Compound; System; Functional; Remark; Result
bare Cu(111); "reaction Hf(NMe2)4 → C8H23HfN4* + H* (by C-H scission; Hf(NMe2)4 = tetrakis(dimethylamido)hafnium) at a full inhibitor layer of iodoethane (bound by EtI → C2H5* + I*; 2.7 per nm²), 1.48 nm² cell"; r2SCAN+rVV10; "not checked against measurements; the inhibitors move aside, over an unknown barrier"; "transition-state energy (relative to the separated reactants) 0.12 eV; activation barrier (from the adsorbed state) 0.87 eV"
amorphous In-Ga-Zn oxide (In:Ga:Zn = 2:1:1); "O atom (bonded to 2 Ga and 1 Zn; 2.96 Å from the defect) at an O vacancy holding two H (charge +2; as one H on metal and a hydroxyl; the missing O was bonded to 2 Ga and 1 Zn; nearest metals Ga at 1.8 Å, Ga at 1.9 Å, Zn at 2.1 Å, Ga at 2.5 Å and Ga at 3.7 Å)"; r²SCAN; "not checked against measurements; a learned potential made the glass; without the cell's charged background, about 0.2 eV higher per unit of positive charge; with the core hole its sign may differ"; "initial-state O 1s binding-energy shift (relative to its element's mean in the defect-free film) -0.26 eV; initial-state O 1s binding-energy shift (relative to the same atom without the defect) 0.09 eV"
asymmetric 46.4° grain boundary (12 -11 5)/(16 -3 -5) (Σ29) in fcc Ir; -; r2SCAN + Landauer transport; this method missed its lab check; "specific resistance 0.602 fΩ m²; mean electron reflection probability (incident from the (12 -11 5) grain) 53.9 %; mean electron reflection probability (incident from the (16 -3 -5) grain) 55.6 %; Landauer conductance per area 0.9090 ×10¹⁵ S/m²"
gaseous Mo(cod)⁻; doublet, anion of: (1,5-cyclooctadiene)molybdenum; B2GP-PLYP-D3(BJ)//ωB97X-D3(BJ); a ground state's spin is unsure; electronic energy of the quartet relative to the doublet -0.02 eV
Ruddlesden-Popper Sr3Ti2O7 with 2 K for Sr and 2 Ta for Ti in 2 formula units; lowest arrangement found, stress-free, space group C2, the ideal Ruddlesden-Popper cell's axes a ≤ b; r2SCAN+rVV10; "not checked against measurements; includes local shifts around the defects"; "mean polar displacement of Ti along a 0.000 Å; mean polar displacement of Ti along b 0.000 Å; mean polar displacement of Ti along c 0.115 Å; ionic polarization from formal charges 11.4 μC/cm²"
the reaction NH2* → NH* + H* on Co/Si-terminated CoSi(100); -; RPBE//rev-vdW-DF2; -; activation barrier from the adsorbed reactant 1.62 eV
gas-phase electron-impact dissociative ionization e + TeHF → TeF⁺ + H + 2e; -; CCSD(T)//ωB97X-D3(BJ); not checked against measurements; thermochemical threshold energy at 0 K 11.75 eV
sinoite (Si2N2O); vacant O site, net spin moment: 0 μB for charge 0, 1 μB for charge -1; HSE; -; "mass-weighted displacement ΔQ between the charge states (0/-1) 1.34 amu^½ Å; largest displacement of an atom between the charge states (0/-1) 0.15 Å"
clean tungsten (110) versus OH-terminated amorphous SiO2 (4.1 OH/nm²); "initial uptake of trichloro(cyclopentadienyl)hafnium after the inhibitor acetic acid (100 Pa; a layer with a one-molecule gap in each cell wherever it stays), under 10 Pa of precursor"; transition-state theory on optB88-vdW//r2SCAN+rVV10 (no better than guessing on published processes); "r2SCAN+rVV10 missed its lab check on sticking probabilities; first steps on ideal surfaces, not a film's selectivity; one patch of a glass that a learned potential made; the limits are for a further step that takes 1 s or no time; the slab has a lower form; this approach missed its lab check on selectivity; uptake on SiO2 may be too low; uptake on W(110) is rough"; "lower limit of log10 of the uptake rate on W(110) over that on SiO2 (150 °C) -34.6; upper limit of log10 of the uptake rate on W(110) over that on SiO2 (150 °C) -28.4"
Si; interstitial Si, charge -1, spin 1/2, about C2v symmetry, nucleus: Si with 4 Si at 2.35 to 2.36 Å, 5.99 Å from the atom with the most spin, mean of 4 alike; r2SCAN on HSE06 geometries; "probably depends on the cell's size; sensitive to the k-mesh"; net spin on the atom (in its Voronoi cell) 0.002 electrons
arsenic–silver neutral-atom pair in isolation; state: lowest found, ratio: interaction energy / unscreened nuclear repulsion energy; scalar-relativistic r2SCAN; not checked against measurements; "screening function (0.8 Å apart) 0.0161; screening function (0.9 Å apart) 0.0114; screening function (1 Å apart) 0.00782; screening function (1.1 Å apart) 0.00531; screening function (1.2 Å apart) 0.00359; screening function (1.3 Å apart) 0.00242"
wurtzite ZnO doped with Ge (4.17% of cation sites), charge-compensated by cation vacancies (4.17% of cation sites); cell and ions relaxed to zero stress, one Zn44Ge2O48 SQS cell, single ferroelectric domain; r²SCAN; the same calculation in r2SCAN+rVV10 missed its lab check; "piezoelectric constant d33 12.5 pm/V; piezoelectric constant d31 -6.3 pm/V; piezoelectric constant d15 -13.0 pm/V; piezoelectric constant d33,f of a clamped film (along c) 6.43 pm/V"
an O vacancy with added H near the interface of amorphous Al2O3 on amorphous InGa3Zn2O8; 0.8 Å into the amorphous InGa3Zn2O8 from interface 2; r²SCAN; "one site in one model; a lower structure may be missing; the passivant doesn't stay bonded at the defect; includes a wider rearrangement of the stack; not checked against measurements"; passivation reaction energy (negative if exothermic) exchanging atoms with H2 molecules (Fermi level at mid-gap of amorphous InGa3Zn2O8) -1.51 eV
H-passivated Si(001)-2×1, except at the reaction site, with a single subsurface Sn atom just below that site; reaction Cl* + H* → HCl(g) (recombinative desorption) at the two atoms of one dimer (Si-Cl and Si-H), 2.36 nm² surface cell; rev-vdW-DF2//r2SCAN+rVV10; not checked against measurements; reaction energy (to the separated products) 2.71 eV
2H-MoS2; Mo-site Sb, chemical potentials referenced to the elemental phases; r2SCAN+rVV10 with HSE06 band edges; not checked against measurements; "formation energy with Fermi level in mid gap 5.33 eV; most stable charge with Fermi level in mid gap -1 e"
gas-phase reaction InCl3(thf) → InCl3 + THF; thf: tetrahydrofuran; PBE0-D3(BJ); -; "In-O distance to the leaving ligand in the reactant 2.225 Å; total Wiberg-Mayer bond order to the leaving ligand 0.31; relaxed force constant of the bond that breaks 96 N/m; Bader charge on the leaving ligand in the reactant 0.09 e; electronic dissociation energy to unrelaxed fragments 127 kJ/mol"